First-principles data

We ran HSE06 on carbon substituting for aluminum in alpha-alumina (charge +2, spin 1/2, about C1 symmetry, nucleus: Al with 5 O at 1.80 to 1.93 Å, 1.88 Å from the atom with the most spin) (remark: the isotropic part lacks core polarization) and found that its principal ²⁷Al hyperfine value (smallest in size) is -16.9 MHz, its principal ²⁷Al hyperfine value (middle in size) is -20.0 MHz and its principal ²⁷Al hyperfine value (largest in size) is -20.3 MHz.